DFT-PBE predicts that molybdenum sesquisulfide (P2_1/m) (+2.4% biaxial strain in (100), no Poisson relaxation) has a calculated bandgap energy of 0.0 eV.

SevenNet-l3i5+D3(BJ) (machine-learned potential) gives Li2TaNbO6 (C2) a mean atomic volume of 12 Å³ per atom.